Simulation summary

| Compound | Symmetry | System | Method | Remark | ΔE_sub [eV] |
|---|---|---|---|---|---|
| AlGa3N3P | R3m | oxygen-on-nitrogen substitution, 1/12 substitution | r2SCAN+D4 | doubtful | -2.29 |
| ordered Ga0.5Al0.5As0.75Sb0.25 | Cmm2 | germanium-on-arsenic substitution (site 1 of 2), 1/12 substitution | LDA | doubtful: it includes the strain energy of another functional's geometry | 1.22 |